Calculated properties

ABC-type thermal ALD of Mo on Mo(110) (A = MoI<sub>4</sub>, B = CH<sub>3</sub>CH<sub>2</sub>I, C = H<sub>2</sub>), doses: 10 Pa for 2 s then 100 Pa for 10 s then 100 Pa for 10 s, with 5 s purges by a mean-field microkinetic model on optB88-vdW//rev-vdW-DF2 (worse than guessing on published processes) (remark: this model missed its lab check; unlimited, CVD-like growth from an endless supply of gas, with solid C favoured) → net Mo GPC at 400 °C 59 atoms/nm²